Simulation summary

Within band alignment in G0W0 (on r²SCAN's bands), orthorhombic perovskite lanthanum indate (100) (remark: about 0.4 eV less on a face of like energy) is found to have an ionisation energy by G0W0 at the most stable face of 7.19 eV and an electron affinity by G0W0 of 2.41 eV.
Within G0W0@r²SCAN, with the vacuum from r²SCAN, MoMg<sub>3</sub>O<sub>6</sub> (11-20) (R-3) (remark: from the mean of two faces 0.6 eV apart; about 0.7 eV less on a face of like energy) is found to have an ionisation energy by G0W0 at the most stable face of 7.83 eV and an electron affinity by G0W0 at the most stable face of 3.43 eV.
Within band alignment in G0W0 (on r²SCAN's bands), orthorhombic praseodymium gallate (100) (remark: about 0.7 eV less on a face of like energy; 4f levels left out) is found to have an ionisation energy by G0W0 at the most stable face of 8.15 eV and an electron affinity by G0W0 at the most stable face of 2.02 eV.
Nb<sub>3</sub>Bi<sub>5</sub>O<sub>15</sub> (100) (Pnc2) was studied in band alignment in G0W0 (on r²SCAN's bands) (remark: from the mean of two faces 0.6 eV apart; the crystal distorts in a learned potential), where its ionisation energy by G0W0 at the most stable face equals 6.04 eV and its electron affinity by G0W0 equals 3.18 eV.
Within band alignment in G0W0 (on r²SCAN's bands), the (100) surface of double perovskite Ba2YBiO6 (Fm-3m) is found to have an ionisation energy by G0W0 at the most stable face of 6.11 eV and an electron affinity by G0W0 at the most stable face of 1.69 eV.
Within band alignment in G0W0 (on r²SCAN's bands), YLa<sub>3</sub>O<sub>6</sub> (111) (Ia-3) is found to have an ionisation energy by G0W0 at the most stable face of 6.40 eV and an electron affinity by G0W0 of 1.35 eV.
Within band alignment in G0W0 (on r²SCAN's bands), the (010) surface of orthorhombic ZnGeN2 (Pna21) is found to have an ionisation energy by G0W0 at the most stable face of 7.39 eV.
Within band alignment in G0W0 (on r²SCAN's bands), Zn<sub>3</sub>MgSe<sub>4</sub> (110) (I-42m) is found to have an ionisation energy by G0W0 at the most stable face of 7.14 eV and an electron affinity by G0W0 of 3.95 eV.
Within band alignment in G0W0 (on r²SCAN's bands), the (010) facet of SZO (SrZrO<sub>3</sub>) (Pnma) (remark: from the mean of two faces 1.6 eV apart; about 1.6 eV more on a face of like energy) is found to have an ionisation energy by G0W0 at the most stable face of 6.37 eV and an electron affinity by G0W0 of 0.43 eV.
Ca<sub>4</sub>SrO<sub>5</sub> (101) (C2/m) was studied in band alignment in G0W0 (on r²SCAN's bands), where its ionisation energy by G0W0 at the most stable face equals 5.65 eV and its electron affinity by G0W0 equals -0.62 eV.
Within band alignment in G0W0 (on r²SCAN's bands), the (010) surface of Zr3TiO8 (P1) is found to have an ionisation energy by G0W0 at the most stable face of 8.92 eV and an electron affinity by G0W0 at the most stable face of 3.62 eV.
Within band alignment in G0W0 (on r²SCAN's bands), Hg<sub>2</sub>Mg<sub>3</sub>Se<sub>5</sub> (22-3) (C2) is found to have an ionisation energy by G0W0 at the most stable face of 7.10 eV and an electron affinity by G0W0 of 4.67 eV.
Within band alignment in G0W0 (on r²SCAN's bands), the (001) facet of C2S (Ca<sub>2</sub>SiO<sub>4</sub>) (Imma) (remark: about 0.6 eV less on a face of like energy) is found to have an ionisation energy by G0W0 at the most stable face of 7.91 eV and an electron affinity by G0W0 at the most stable face of 0.85 eV.
The (010) surface of Ag2CdSiS4 (Pmn21) was studied in band alignment in G0W0 (on r²SCAN's bands), where its ionisation energy by G0W0 at the most stable face equals 6.53 eV and its electron affinity by G0W0 equals 4.17 eV.
Within band alignment in G0W0 (on r²SCAN's bands), the (02-27) surface of Ba3Ho4O9 (R32) (remark: 4f levels left out) is found to have an ionisation energy by G0W0 at the most stable face of 5.55 eV and an electron affinity by G0W0 at the most stable face of 0.32 eV.
Sr(C<sub>3</sub>HO<sub>4</sub>N<sub>4</sub>)<sub>2</sub>·4H<sub>2</sub>O (110) (C2/c) was studied in band alignment in G0W0 (on r²SCAN's bands) (remark: about 0.8 eV more on a face of like energy), where its ionisation energy by G0W0 at the most stable face equals 8.22 eV and its electron affinity by G0W0 at the most stable face equals 3.82 eV.